Computed values

1. ordered Sc0.5In0.5N (No. 166): DFT (r2SCAN) electron effective mass 0.72 mₑ
2. Li3Sb (Fm-3m), +1.8% shear strain between [001] and [110]: DFT (r2SCAN) (remark: doubtful: differences from other cells or methods may come from unequal k-meshes, smearings or other settings) electron effective mass 0.36 mₑ
3. ordered Ge0.25Si0.75 (No. 156), -0.8% biaxial strain in the (0001) plane: AM05 (remark: doubtful) electron effective mass 0.28 mₑ
4. rutile SnO2 (P42/mnm): DFT (PBEsol) electron effective mass 0.18 mₑ; vs experiment: electron mass 0.3 m_e (density-of-states)
5. ordered AlP0.5Sb0.5 (No. 115), at 2 GPa: DFT (PBEsol) (remark: doubtful) electron effective mass 0.25 mₑ
6. rock-salt calcium sulfide (No. 225): revPBE electron effective mass 0.45 mₑ
7. ordered K2Te0.25Se0.75 (No. 221): DFT (PBEsol) electron effective mass 0.31 mₑ
8. zinc-blende ZnTe, at 0.5 GPa: PBE+U electron effective mass 0.09 mₑ; vs experiment: ZnTe (cubic, F-43m) at ambient pressure: electron mass 0.122 m_e
9. rock-salt cesium bromide: DFT (PBEsol) electron effective mass 0.36 mₑ
10. rock-salt NaF (Fm-3m): revPBE electron effective mass 0.59 mₑ
11. titanium orthosilicate (No. 119): RPBE (remark: doubtful: the cell's symmetry or starting geometry may have kept it from a lower structure) electron effective mass 3.70 mₑ
12. rock-salt LiBr (Fm-3m): DFT-LDA electron effective mass 0.34 mₑ
13. K3AgBr4 (Pm-3m): DFT-LDA electron effective mass 0.27 mₑ
14. B1 strontium sulfide: vdW-DF-cx electron effective mass 0.38 mₑ
15. chalcopyrite lithium gallium telluride, at 2 GPa: DFT (PBEsol) electron effective mass 0.44 mₑ
16. TiCoAs (F-43m), on the lattice of TiCoSb: DFT-LDA electron effective mass 3.08 mₑ
17. calcium molybdate (No. 141): DFT (PBEsol) electron effective mass 1.14 mₑ
18. O3-sodium cobalt oxide (No. 166): DFT (PBE) electron effective mass 1.12 mₑ
19. CaMg2N2 (P-3m1): DFT (PBE) electron effective mass 0.22 mₑ
20. alpha-quartz silica (No. 152): DFT (PBEsol) electron effective mass 0.50 mₑ; vs experiment: SiO2 (amorphous): electron mass 0.5 m_e (film, tunnelling effective mass, thermally grown thin oxide, Fowler-Nordheim tunnelling)
21. B1 calcium oxide, +2.4% biaxial strain in the (001) plane: DFT (PBE) electron effective mass 0.60 mₑ; vs experiment: unstrained CaO (phase not stated): electron mass 0.5 m_e (700 K, Hall mobility)
22. alpha-quartz BeF2 (P3121): DFT (PBEsol) electron effective mass 0.66 mₑ
23. cubic BAs (F-43m), +2.4% biaxial strain in the (111) plane: DFT (PBEsol) electron effective mass 0.31 mₑ
24. zinc-blende SiGe (F-43m), +1% biaxial strain in the (001) plane: DFT-LDA electron effective mass 0.27 mₑ